Computed values

r²SCAN+rVV10 run on diamond(100)-(2×1), with one H on each dimer atom, after adsorbing 2.0 O per nm², lateral cell area of 1.01 nm² (remark: a rebuilt layer, which a real surface needn't reach) finished: average Bader charge on added O atoms coordinated to 2 C = -1.11 e, mean O-C bond distance for added O coordinated to 2 C = 1.427 Å